Calculated properties

thermal atomic layer deposition of RhSi from RhCl₃ and then SiH₄ on the silicon-terminated RhSi(011) surface (MnP structure, b < a < c) (doses: 10 Pa for 2 s then 100 Pa for 10 s, with 5 s purges) was studied in a mean-field microkinetic model on rev-vdW-DF2 (worse than guessing on published processes) (remark: this model missed its lab check; growth from the precursor alone may be false; some by-products' volatility is assumed; saturation is unsure, as dense layers rebuild the surface; rests on which adsorbates are assumed to crowd each other; by-products leave only because the model's crowding weakens their binding; a dose's limit may be the assumed depth at some temperatures; near this end, the deposit may be partly another silicide or the metal; near this end, growth may be false, as a reactant would probably just condense; near this end, more of the metal goes into another compound than into the film), where its highest temperature of the ALD window (scanned from 50 to 400 °C) equals 150 °C.
Within a mean-field microkinetic model on optB88-vdW//rev-vdW-DF2 (worse than guessing on published processes), thermal atomic layer deposition of Ir by sequential exposure of Ir(100) to (η⁵-C₅H₄Et)Ir(η⁴-1,3-C₆H₈) and O₃ (doses: 10 Pa for 2 s then 100 Pa for 10 s, with 5 s purges, chd: 1,3-cyclohexadiene) (remark: this model missed its lab check; the model has no sink for the precursor's carbon, so any that stays limits growth; no sign that the precursor is stable; near this end, the outcome rests on a by-product's vapour pressure, which is very unsure; near this end, etching may be this functional's error) is found to have a highest temperature of the ALD window (scanned from 50 to 400 °C) of 375 °C.
thermal ALD of nickel on Ni(111) from (η5-cyclopentadienyl)nitrosylnickel, then H₂O (doses: 10 Pa for 2 s then 100 Pa for 10 s, with 5 s purges) was studied in a mean-field microkinetic model on optB88-vdW//rev-vdW-DF2 (worse than guessing on published processes) (remark: this model missed its lab check; the model has no sink for the precursor's carbon, so any that stays limits growth; no sign that the precursor is stable), where its highest temperature of the ALD window (scanned from 50 to 400 °C) equals 400 °C.
thermal atomic layer deposition of ruthenium from Ru(2,4-dimethylpentadienyl)2 and H₂O on the Ru(101̄5) surface (doses: 10 Pa for 2 s then 100 Pa for 10 s, with 5 s purges, dmpd: 2,4-dimethylpentadienyl) was studied in a mean-field microkinetic model on r2SCAN+rVV10//rev-vdW-DF2 (worse than guessing on published processes) (remark: this model missed its lab check; every site acts as a step edge in the model; the precursor already loosens a ligand as it lands; the model has no sink for the precursor's carbon, so any that stays limits growth; no sign that the precursor is stable), where its highest temperature of the ALD window (scanned from 50 to 400 °C) equals 400 °C.
Within a mean-field microkinetic model on r2SCAN+rVV10//rev-vdW-DF2 (worse than guessing on published processes), thermal ALD of Co on Co(0001) using Co(CO)₃(NO) and CH₃OH (doses: 10 Pa for 2 s then 100 Pa for 10 s, with 5 s purges) (remark: this model missed its lab check; the model has no sink for the precursor's carbon, so any that stays limits growth; no sign that the precursor is stable) is found to have a highest temperature of the ALD window (scanned from 50 to 400 °C) of 200 °C.
thermal ALD of Rh on Rh(100) from Rh(C2H4)2(acac), then O3, then H2 (doses: 10 Pa for 2 s then 100 Pa for 10 s then 100 Pa for 10 s, with 5 s purges, acac: acetylacetonate) was studied in a mean-field microkinetic model on r2SCAN+rVV10//rev-vdW-DF2 (worse than guessing on published processes) (remark: this model missed its lab check; the model has no sink for the precursor's carbon, so any that stays limits growth; no sign that the precursor is stable; saturation is unsure, as dense layers rebuild the surface), where its highest temperature of the ALD window (scanned from 50 to 400 °C) equals 400 °C.
the Co/Si-terminated CoSi₂(110) surface dosed with Co(tmeda)Cl₂ and then SiH₃Cl during thermal ALD of CoSi₂ (doses: 10 Pa for 2 s then 100 Pa for 10 s, with 5 s purges, tmeda: tetramethylethylenediamine) was studied in a mean-field microkinetic model on optB88-vdW//rev-vdW-DF2 (worse than guessing on published processes) (remark: this model missed its lab check; growth from the precursor alone may be false; the model has no sink for the precursor's carbon, so any that stays limits growth; no sign that the precursor is stable; some by-products' volatility is assumed; a dose's limit may be the assumed depth at some temperatures), where its highest temperature of the ALD window (scanned from 50 to 400 °C) equals 350 °C.